{"formula": "4H-silicon carbide", "case": "Al atom occupying a Si lattice site", "xc": "HSE06", "remark": "shallow levels aren't counted", "highest stable q [e]": 0, "minimum stable charge [e]": -1}
{"formula": "theta-alumina", "sg": "C2/m, monoclinic", "case": "F–vacancy defect pair (F_O–V_O)", "xc": "HSE06", "remark": "shallow levels aren't counted", "highest stable q [e]": 3, "minimum stable charge [e]": -1}
{"formula": "beta-Ga2O3", "sg": "C2/m", "case": "F on O's site next to Li on Ga's site", "xc": "HSE06", "remark": "shallow levels aren't counted", "highest stable q [e]": 2, "minimum stable charge [e]": -1}
{"formula": "m-hafnium oxide", "case": "In atom occupying a Hf lattice site", "xc": "HSE06", "remark": "the host may rearrange around In_Hf(+1); shallow levels aren't counted", "highest stable q [e]": 1}
{"formula": "silicon", "case": "Zn–Na defect pair (Zn_Si–Na_i)", "xc": "HSE06", "remark": "shallow levels aren't counted", "highest stable q [e]": 0, "minimum stable charge [e]": -1}
{"formula": "gallium nitride", "case": "Ca–Ge defect pair (Ca_Ga–Ge_Ga)", "xc": "HSE06", "remark": "shallow levels aren't counted", "highest stable q [e]": 1, "minimum stable charge [e]": 0}
{"formula": "baddeleyite (zirconia)", "case": "F–Mg defect pair (F_O–Mg_Zr)", "xc": "HSE06", "remark": "the host may rearrange around F_O–Mg_Zr(+1); shallow levels aren't counted", "highest stable q [e]": 1}